Simulation summary

Q: What does PBE give for the Sn_In defect in hexagonal In2MnFeO6 (space group P-6m2, no. 187) (12.5% Sn doping) (remark: not the ground state)?
A: The electronic density of states near the Fermi level (within about 0.4 eV) is 0.217 states/eV per atom, the electron spin polarization in an energy window around EF is -46.75 %, the net spin magnetic moment per cell is 34.02 μ_B and the maximum spin magnetic moment on a single atom is 3.591 μ_B.